Simulation summary

## V_Ga near the HfO2/GaAs(110) interface, depth 3.3 Å in GaAs from interface 2, the lower (110) GaAs face in contact with HfO2, bonded to 4 As
HSE06 results
remark: one site in one model; this method missed its lab check
isotropic As-75 hyperfine coupling constant of the atom with the largest spin density, charge state +2: 511.3 MHz

## reaction Co(iPr-dad)2(g) + 10 H2(g) → Co(s) + 4 HCN(g) + 12 CH4(g), iPr-dad: 1,4-diisopropyl-1,4-diazabutadiene
RPBE//rev-vdW-DF2 results
remark: this method missed its lab check, putting depositions too far uphill
reaction energy from total electronic energies: -6.82 eV
ΔG_rxn (200 °C, each gas at 1 bar): -10.78 eV
ΔG_rxn (300 °C, each gas at 1 bar): -11.74 eV
ΔG_rxn (400 °C, each gas at 1 bar): -12.66 eV

## AlN, nearest-neighbor Si_Al–Ti_Al pair, charge -1, spin 3/2, about C1 symmetry, nucleus: Ti with 4 N at 2.07 to 2.24 Å, part of the defect and with the most spin
HSE06 results
remark: transition-metal guests' couplings missed their lab check; much of the isotropic part may be the PAW potential's error; the orbital term is left out, and may be large
isotropic part of the ⁴⁷Ti hyperfine tensor: 10.7 MHz

## near-interface N_O in an a-Al2O3/a-InGa3Zn2O8 stack, a-Al2O3 side, 1.8 Å from interface 1, local coordination 2 Al + 1 Ga
HSE06 results
remark: one site in one model
net spin magnetic moment in charge state +1: 0.00 μ_B
shortest bond length of the N atom, to O, charge state +1: 1.532 Å
intrinsic atomic orbital (IAO) partial charge of N in charge state +1: -0.60 e